Computed values

With DFT-LDA, we obtain for Ba2GeO2Te2 in P21/m a calculated min. direct gap of 0.704 eV.